| crystal | space group | case | theory | remark | result | measured |
|---|---|---|---|---|---|---|
| α-SnO | P4/nmm | sheet, 3 layers | LDA | - | E_vac − E_CBM 4.08 eV | SnO (P4/nmm): electron affinity 3.8 eV (printed film about 4 nm thick, UPS) |
| L12 TaCo3 | Pm-3m, #221 | - | MS2 | - | DOS within ~0.2 eV of EF 0.541 states/eV per atom; ⟨vF⟩ 3.249 10⁵ m/s | - |
| Ta3Nb3PN5 | C2, #5 | - | PET-OMat-S (machine-learned potential) | - | Hill shear modulus 167.9 GPa; Hill Young's modulus EH 421.1 GPa; Γ-point frequency of the computational cell's topmost phonon branch 554.5 cm-1; enthalpy of mixing ΔH_mix from the C2 end members TaNbP2 and TaNbN2 167.7 meV atom⁻¹; Poisson's ratio (Voigt–Reuss–Hill average) 0.254; longitudinal sound velocity vl (polycrystalline) 6.889 km/s | - |
| (110)-oriented intermetallic Li3Ag2 surface | P4/mmm, #123 | d_slab = 6.7 Å | r2SCAN | - | E_vac − EF 3.48 eV | - |
| Mg6SiSnGe | Imm2 | - | HSEsol | doubtful: it includes the strain energy of another functional's geometry | enthalpy of mixing ΔH_mix from the Immm end members Mg6SiGe2 and Mg6SiSn2 6.876 meV atom⁻¹ | - |
| (100)-oriented ε-Cu3Sn surface | Pmmn, #59 | d_slab = 8.4 Å | PBE+D3 | - | E_vac − EF 4.60 eV | - |
| PbSiGe2 | P-4m2, #115 | Ga substitutional on Si, doped with 25% gallium | PBEsol | - | DOS within ~0.4 eV of EF 0.217 states/eV per atom | - |
| BaTaS3 | P63/mmc | (10-10) surface, 5.9 Å film | PBEsol | - | mean nearest-neighbor separation 2.602 Å; z_max − z_min of the slab's atomic positions 4.020 Å; shortest interatomic contact 2.456 Å | - |
| (100)-oriented tetragonal WO3 surface | P4/ncc, #130 | d_slab = 13.1 Å | r2SCAN | - | E_vac − E_VBM 8.98 eV | - |
| indium aluminum phosphide InAl2P3 | P3m1, #156 | (11-20) face, d_slab = 4.0 Å | LDA | doubtful: it includes the strain energy of another functional's geometry | surface energy γ 0.76 J m-2 | - |
| NbWMoSi6 | Fmm2 | (100) surface, 9.1 Å film | PW91 | - | E_vac − EF 3.98 eV | - |
| (11-20)-oriented SiC surface | P-6m2, #187 | d_slab = 7.7 Å | PBE | - | E_vac − E_VBM 5.24 eV | SiC (phase not stated): ionisation energy 6.5 eV (approximate value) |
| In2Ga2As3Sb | Pmm2, #25 | - | PET-MAD-S 1.6 (machine-learned potential) | - | E_f -0.33 eV atom⁻¹ | - |
| copper tin oxide CuSnO2 | P4mm, #99 | free-standing 2D crystal, 3-layer-thick film | PBE+D3(BJ) | doubtful | avg. interlayer spacing 4.324 Å | - |
| silver aluminum fluoride Ag2AlF5 | P4/mmm, #123 | - | PET-MAD-S 1.6 (machine-learned potential) | - | E_f -2.49 eV atom⁻¹ | - |
| Ta2V3CN4 | I4/mmm | (110) surface, 6.3 Å film | PBE | - | E_vac − EF 3.07 eV | - |